Simulation summary

compound; symmetry; case; functional; remark; result
AgInSe2O8; C2/m; -; GAM; -; mean atomic volume 15.8 Å3/atom
BaN6; P2_1/m; germanium-on-nitrogen substitution (site 5 of 6), 1 in every 48 substituted; AM05; -; "net spin magnetic moment per cell 1 μB; maximum local spin moment 0.738 μB"
tetragonal zircon BiVO4; -; rhenium-on-vanadium substitution, 1 in every 6 substituted; mBEEF; doubtful: it includes the strain energy of another functional's geometry; ΔE_sub 5.33 eV
In4GaTe4Se; Imm2; neutral Te vacancy (site 1 of 4), 30-atom cell, from the pure elements; PBEsol; -; defect formation energy 1.34 eV
Mg5GaSn; P4/mmm; neutral magnesium vacancy (14-fold site), 28-site supercell; r2SCAN; -; density of states within about 0.4 eV of the Fermi energy 0.242 states/eV per atom
Y3Sc3In2N8; Pm; neutral native scandium interstitial, 32-site supercell; HSE06; -; "calculated max. energy gap near EF 1.408 eV; calculated ε(lowest unoccupied) − ε(highest occupied) 0.000 eV"
ZrPtCuAl; F-43m; -; PBEsol; -; density of states within about 0.4 eV of the Fermi energy 0.390 states/eV per atom
Pt6Ag2Zn; Fmmm; -; MACE-MPA-0 (machine-learned potential); -; Debye temperature derived from elastic moduli 241.6 K
LaAlGe; P63/mmc; neutral Al-on-Ge antisite, 48-atom cell, from the pure elements; HSE06; doubtful: it includes the strain energy of another functional's geometry; defect formation energy 0.40 eV
Sr2TeI2; P-3m1; antimony-on-tellurium substitution, 1 in every 7 substituted; MS0; doubtful: it includes the strain energy of another functional's geometry; ΔE_sub 2.88 eV
SrTiO3; P2_1/m; -; r2SCAN; -; smallest interatomic separation 1.759 Å
Sc10Sn3Sb3; P-62m; neutral antimony vacancy, 32-site supercell, all Δμ = 0 relative to the elemental phases; PET-OMat-S (machine-learned potential); -; defect formation energy 3.67 eV
ScRhGe; Pnma; (010) face, 8.2 Å thin film; PBEsol; -; density of states within about 0.2 eV of the Fermi energy 0.670 states/eV per atom
SrMn2F6; P-31m; -; r2SCAN; -; maximum local spin moment 4.432 μB
FrNaH2; P4/nmm; (100) face, 18.0 Å thin film; PET-MAD-S 1.6 (machine-learned potential); -; surface energy γ 0.18 J/m2
Sr2ScO3Cl; P4/nmm; (100) face, 8.1 Å thin film; HSE06; -; CBM depth below vacuum 1.38 eV